tetragonal (P42/nmc) Hf0.5Zr0.5O2:Al with Al at a cation-site fraction of 6.25% and compensating V_O at an O-site fraction of 1.56%, 0 GPa, Hf15Zr15Al2O63 quasirandom supercell, single configuration by r2SCAN+rVV10 (remark: not checked against measurements; the tetragonal cell is distorted, and is tetragonal only on average; the cell is held, and may deform if free) -> ε∞ (mean) 4.80